Calculated properties

formula  symmetry  case  method  calculated energy gap between occupied and unoccupied states [eV]
Sn6GeSi5  P3m1  neutral Sn vacancy (site 5 of 6), 36-atom cell  MS2  0.000